{"compound": "ordered Sn₀.₆₂₅Si₀.₃₇₅", "space_group": "Cm, no. 8", "method": "WC", "volume [Å³ per atom]": 29}
{"compound": "MgZn₂O₃", "space_group": "Cmc2₁, no. 36", "method": "DFT-r2SCAN", "volume [Å³ per atom]": 12}